First-principles data

Formula  Symmetry  Case  Method  Remark  Lowest principal value of the force dipole tensor at defect charge q = 0 (positive when it dilates the crystal) [eV]  Intermediate eigenvalue of the elastic dipole tensor in charge state 0 (positive for lattice expansion) [eV]  Highest principal component of the elastic dipole tensor, P<sub>max</sub> (charge state 0, positive for expansion of the host) [eV]
monoclinic HfO<sub>2</sub>  No. 14  Fe<sub>i</sub> center, in the lowest-lying minimum on its diffusion path  hybrid DFT (HSE06)  the supercell may bias an open shell's anisotropy; not checked against measurements  1.7  7.6  15.8